[DFT (PBEsol)] trigonal In2AlP2As in P3m1: polycrystalline shear wave velocity = 2.774 km s⁻¹, Debye characteristic temperature from elastic data = 317.2 K
[DFT (PBEsol)] rhombohedral ordered AlP0.5Sb0.5 in R3m: polycrystalline shear wave velocity = 3.180 km s⁻¹, Debye characteristic temperature from elastic data = 362.2 K
[PET-OMAD-S (machine-learned potential)] LaSnPb2 in P4/mmm: polycrystalline shear wave velocity = 1.075 km s⁻¹, Debye characteristic temperature from elastic data = 118.4 K
[DFT (PBEsol)] cubic ordered Rb0.75K0.25Br in Pm-3m: polycrystalline shear wave velocity = 1.480 km s⁻¹, Debye characteristic temperature from elastic data = 144.8 K
[PET-OMAD-S (machine-learned potential)] cubic ordered YZn0.5Hg0.5 in Fm-3m: polycrystalline shear wave velocity = 1.911 km s⁻¹, Debye characteristic temperature from elastic data = 222.5 K
[PET-OMAD-S (machine-learned potential)] CuAu-ordered In0.5Ga0.5Sb in P-4m2: polycrystalline shear wave velocity = 2.006 km s⁻¹, Debye characteristic temperature from elastic data = 210.5 K
[DFT (PBEsol)] Cu3Al2GaO6 in C2/m: polycrystalline shear wave velocity = 3.678 km s⁻¹, Debye characteristic temperature from elastic data = 563.9 K
[DFT (PBEsol)] cubic ordered K0.75Li0.25I in Pm-3m: polycrystalline shear wave velocity = 1.435 km s⁻¹, Debye characteristic temperature from elastic data = 139.6 K
[DFT-LDA] tetragonal LaPd2Pb in P4/mmm: polycrystalline shear wave velocity = 1.350 km s⁻¹, Debye characteristic temperature from elastic data = 165.5 K
[DFT (PBE)] RbAg3Br4 in Pm-3m: polycrystalline shear wave velocity = 1.284 km s⁻¹, Debye characteristic temperature from elastic data = 139.8 K
[DFT (PBEsol)] orthorhombic ordered Nb0.5Ta0.5Mo in Cmmm: polycrystalline shear wave velocity = 2.631 km s⁻¹, Debye characteristic temperature from elastic data = 347.1 K
[DFT (PBEsol)] hcp elemental rubidium in P63/mmc: polycrystalline shear wave velocity = 0.654 km s⁻¹, Debye characteristic temperature from elastic data = 49.74 K [measured: Rb (bcc, Im-3m): transverse speed of sound = 770 m/s, or 0.77 km/s; Rb (phase not stated): Debye temperature = 56 K (limit as T approaches 0 K)]
[PET-OMAD-S (machine-learned potential)] HfTiH4 in P4/mmm (remark: doubtful: it relaxed to a cell whose proportions differ from the given one's by over 8%): polycrystalline shear wave velocity = 1.464 km s⁻¹, Debye characteristic temperature from elastic data = 250.5 K
[DFT (PBEsol)] TaNb2B6 in R-3m: polycrystalline shear wave velocity = 5.050 km s⁻¹, Debye characteristic temperature from elastic data = 796.3 K
[DFT (PBEsol)] cubic zinc telluride in F-43m, +1.6% biaxial strain in the (001) plane: polycrystalline shear wave velocity = 2.052 km s⁻¹, Debye characteristic temperature from elastic data = 223.8 K [measured: unstrained ZnTe (F-43m): Debye temperature = 223 K]
[PET-OMAD-S (machine-learned potential)] cubic ordered Ba0.25Sr0.75O in Pm-3m: polycrystalline shear wave velocity = 3.058 km s⁻¹, Debye characteristic temperature from elastic data = 386.1 K
[PET-OMAD-S (machine-learned potential)] Y3Cu2Au in P-3m1: polycrystalline shear wave velocity = 2.048 km s⁻¹, Debye characteristic temperature from elastic data = 247.8 K
[DFT (PBEsol)] tetragonal ordered Na0.5Li0.5Cl in P4/mmm: polycrystalline shear wave velocity = 2.918 km s⁻¹, Debye characteristic temperature from elastic data = 358.7 K
[PET-OMAD-S (machine-learned potential)] cubic ordered Rb0.25K0.75F in Pm-3m: polycrystalline shear wave velocity = 2.368 km s⁻¹, Debye characteristic temperature from elastic data = 290.9 K
[PET-OMAD-S (machine-learned potential)] K8SeS3 in Pm-3m: polycrystalline shear wave velocity = 2.243 km s⁻¹, Debye characteristic temperature from elastic data = 230.0 K
[PET-OMAD-S (machine-learned potential)] SnGeO4 in I41md: polycrystalline shear wave velocity = 3.766 km s⁻¹, Debye characteristic temperature from elastic data = 566.2 K
[DFT (PBEsol)] cubic ordered Cs0.25K0.75F in Pm-3m: polycrystalline shear wave velocity = 2.162 km s⁻¹, Debye characteristic temperature from elastic data = 259.3 K
[DFT (PBEsol)] trigonal ordered Mg0.5Zn0.5Se in P3m1, -1.5% biaxial strain in the (0001) plane: polycrystalline shear wave velocity = 2.084 km s⁻¹, Debye characteristic temperature from elastic data = 242.9 K
[DFT (PBEsol)] Rb2BrCl in P4/mmm: polycrystalline shear wave velocity = 1.551 km s⁻¹, Debye characteristic temperature from elastic data = 153.5 K